DFT results

According to r2SCAN+rVV10, the band of the bend of CH bonded to two C and Ru (the 6th highest in wavenumber of 7 such; one mode per cell) at the reacting site after the step Ru(chd)(CO)3 → Ru(chd)(CO)2* + CO (chd = 1,3-cyclohexadiene) on hydroxyl-covered (0001) face of alpha-Al2O3 with 15.3 bridged OH groups/nm² (cell area 1.4 nm²) (remark: not checked against measurements; the product may have lower forms) has an IR intensity per cell with the field normal to the surface of 0.8 km/mol.
According to r2SCAN meta-GGA, an O atom (bonded to 3 In and 1 Zn; 3.76 Å from the defect) at an O vacancy holding one H (charge +1; as H on metal; the missing O was bonded to 2 In and 2 Zn; nearest metals Zn at 2.2 Å, Zn at 2.3 Å, In at 2.3 Å, In at 2.6 Å and In at 3.0 Å) in amorphous indium zinc oxide with an atomic In:Zn ratio of 2:1 (remark: not checked against measurements; a learned potential made the glass; without the cell's charged background, about 0.2 eV higher per unit of positive charge; with the core hole its sign may differ) has an initial-state O 1s core-level shift (CLS) from the mean O binding energy in the defect-free film of -0.01 eV and an O 1s binding energy shift without final-state effects, relative to the same atom in the absence of the defect of -0.04 eV.
According to LAK on r2SCAN geometries, an In atom (bonded to 6 O; 3.45 Å from the defect) at interstitial H (charge -1; as H on metal; nearest metals Ga at 1.8 Å, In at 1.9 Å, Zn at 3.0 Å, In at 3.4 Å and In at 3.4 Å) in amorphous In-Ga-Zn oxide (In:Ga:Zn = 3:1:1) (remark: such values missed their lab check, which had only other elements; a learned potential made the glass; usually not the lowest form at this charge) has an indium-115 quadrupolar coupling C_Q of 162 MHz.
According to r2SCAN+rVV10//rev-vdW-DF2, the reaction Ru(OH)* + H* → Ru* + H2O* on Al/Ru-terminated RuAl(110) (remark: the same calculation in rev-vdW-DF2 missed its lab check; the saddle is only one stage's, and another may be higher; DFT didn't follow the whole path; the slab's lower magnetic state isn't used) has a reaction barrier referenced to the separately adsorbed reactants of 1.52 eV.
According to r2SCAN meta-GGA, an In atom (bonded to 6 O; to 5 O without the defect; 2.52 Å from the defect) at interstitial H (charge +1; as a hydroxyl; nearest metals In at 2.5 Å, In at 2.5 Å, In at 2.8 Å, In at 3.0 Å and In at 3.3 Å) in amorphous In-Ga-Zn-O (In:Ga:Zn = 4:1:1) (remark: such values missed their lab check, which had only other elements; a learned potential made the glass) has an indium-115 quadrupolar coupling C_Q of 268 MHz and an asymmetry ηQ of the quadrupole coupling tensor of 0.32.
According to r2SCAN meta-GGA, an unsupported (111) film with a thickness of 1.18 nm, made of Mo (Im-3m) (13 atomic layers thick, top surface covered by an ordered nitrogen overlayer at 5.8 atoms nm⁻²) has a geometry-optimised interlayer separation (layers 1 and 2 from the top) of 0.893 angstrom, a geometry-optimised interlayer separation (layers 2 and 3 from the top) of 0.733 angstrom and a geometry-optimised interlayer separation (layers 3 and 4 from the top) of 0.952 angstrom.
According to r2SCAN molecular dynamics, one impact of a neutral 5 eV Cl atom on free sheet of graphene (incident along the normal, on a line that passes 1.10 Å from C at the top and 1.11 Å from C at the top, slab at 0 K, depths below the host's highest atom, negative above it) (remark: one trajectory, not a mean) has a projectile dNN (t = 1.3 fs) of 3.46 angstrom, a projectile dNN (t = 12.2 fs) of 2.86 angstrom, a projectile dNN (t = 24.9 fs) of 2.27 angstrom, a projectile dNN (t = 36.4 fs) of 2.02 angstrom, a projectile dNN (t = 54.5 fs) of 2.29 angstrom and a projectile dNN (t = 80.5 fs) of 3.25 angstrom.
At the r2SCAN molecular dynamics level, one impact of a neutral 25 eV Ne atom on clean W(110) (impacting along the normal, in-plane distances 0.87 Å from the uppermost W and 0.84 Å from an W 2.1 Å below the top, at 0 K, when the force on the projectile peaks) (remark: one trajectory, not a mean) shows a F_net on the projectile of 61.8 eV/Å, a separation between the projectile and its nearest W neighbour of 1.41 angstrom, a depth of the projectile relative to the highest host atom (positive below, negative above) of -0.98 angstrom and a kinetic energy of the projectile of 6.28 eV.